First-principles data

formula; system; method; remark; mean nearest-neighbor cation–anion distance in cation layer 1 from the face with higher E_vac [Å]; mean nearest-neighbor cation–anion distance in cation layer 2 from the face with higher E_vac [Å]; mean nearest-neighbor cation–anion distance in cation layer 3 from the face with higher E_vac [Å]; mean nearest-neighbor cation–anion distance in cation layer 4 from the face with higher E_vac [Å]; mean nearest-neighbor cation–anion distance in cation layer 5 from the face with higher E_vac [Å]; mean nearest-neighbor cation–anion distance in cation layer 6 from the face with higher E_vac [Å]
unsupported 6-cation-layer slab model of the rutile (P42/mnm) GeO2 (101) surface; 1 O per face swapped for 2 Cl each, both faces, 2×1 cell of area 46 Å²; r2SCAN+rVV10; not checked against measurements; 1.874; 1.886; 1.888; 1.888; 1.888; 1.892